| compound | system | theory | remark | result |
|---|---|---|---|---|
| O(2×2)/Ru(0001) surface with hcp-site O at 1/4 ML coverage | surface Ru atom (bonded to H and 9 Ru, and to Si of the adsorbate; 1.1 Å below the adsorbate-free surface's top heavy atom) beside reacted SiH2(NHtBu)2 (split into C8H20N2Si (on O and Ru) and 2 × H (on Ru)), at a coverage of 0.57/nm² | PBEsol ΔSCF on r²SCAN+rVV10 geometries | its lab check passed, but had no case like this; other products may be lower | Ru 3d5/2 binding energy (referenced to the Fermi level, calibrated to one measured line) 279.66 eV; Ru 3d5/2 relative binding energy (substrate line set to zero) -0.33 eV |
| a-Al2O3 with OH coverage of 7.2 nm⁻² | Ru atom (in a molecule with no bond to the surface; bonded to 7 C) of intact adsorbed tricarbonyl(1,3-cyclohexadiene)ruthenium, at a coverage of 0.90/nm² | PBEsol ΔSCF on r²SCAN+rVV10 geometries | its lab check passed, but had no case like this; one small patch, and a learned potential made the glass; the surface is metastable, as it has a lower form; its calibration, in a metal, may not carry over; less sure for a transition metal in a compound | Ru 3d5/2 core-level binding energy (CLBE, from the surface's pre-adsorption vacuum level, aligned to one measured peak) 286.99 eV |